DFT results

formula, symmetry, method, ⟨V_Bader⟩(Ag) [Å^3], ⟨V_Bader⟩(Ni) [Å^3], ⟨V_Bader⟩(V) [Å^3], ⟨V_Bader⟩(Se) [Å^3]
AgNi₂VSe₄ (silver nickel vanadium selenide), P4̄2m, r²SCAN, 23.2, 14.1, 10.3, 30.6